Simulation summary

compound & space group & system & theory & result \\
\hline
Tm3N2 & P-3m1, No. 164 & - & r²SCAN+rVV10 & theoretical density 10.55 g cm⁻³; D(EF) 0.28 per eV per atom \\
α-ZrNI & Pmmn & - & r²SCAN+rVV10 & B0 42 GPa \\
Sr3W2O9 & C2/c & interstitial Be & the study of a defect (r²SCAN, against HSE06's band edges, with one trapped carrier's self-interaction removed) & defect formation energy at mid-gap under the most favorable growth conditions -0.83 eV; midgap interstitial formation energy E_form relative to the elemental phase -3.15 eV \\
ScMn2Al5 & I4/mmm & (116) surface & DFT-r2SCAN & workfunction 4.10 eV \\
Zr3N & R-3c, No. 167 & - & DFT-r2SCAN & theoretical density 6.55 g cm⁻³; cohesion energy 6.49 eV/atom; D(EF) 0.78 per eV per atom \\
Sr8Pt8PoTe7O48 & P312, No. 149 & - & r²SCANh & computed energy band gap 2.74 eV \\
Zr2FeSi2 & C2/m, No. 12 & - & DFT-r2SCAN & theoretical density 6.00 g cm⁻³; energy relative to the most stable decomposition products 12 meV/atom; cohesion energy 5.88 eV/atom; D(EF) 0.45 per eV per atom \\
wolframite-type scandium tantalate & - & (11-1) surface plane & the study of adsorption in HSE06+D4 (starting from r²SCAN's structures) & adsorption energy E_ads of OH calculated using HSE06 with the D4 dispersion correction 1.73 eV \\
CuAsTe & Pnma, No. 62 & - & DFT-PBEsol & V/N 24.1 Å^3/atom \\
Sc3ZrO & Cm, No. 8 & - & DFT-r2SCAN & magnetic moment 0.00 μB per atom \\
Mn3InC & Pm-3m, No. 221 & (111) surface plane & DFT-r2SCAN & workfunction 4.53 eV \\
GdIr3B2 & P6/mmm, No. 191 & - & DFT-r2SCAN & theoretical density 15.55 g cm⁻³; energy relative to the most stable decomposition products 15 meV/atom; cohesion energy 7.03 eV/atom; D(EF) 0.36 per eV per atom \\